Calculated properties

When aqueous [Nb(SO4)(OH)3(H2O)2] (octahedral, singlet, ligand bound by 1 sulfuryl O; ligand, in any protonation state: sulfate) is calculated with B3LYP-D4/C-PCM with 12 explicit outer waters, the mean bond length from Nb to the ligand's sulfuryl O is 2.062 Å, the average niobium–hydroxide bond distance is 1.874 angstrom, the average Nb–O distance to the coordinated water molecules is 2.211 angstrom, the number of hydrogen bonds accepted from the solute by outer-shell water molecules is 5 and the number of H-bonds accepted by the solute from the outer waters is 4.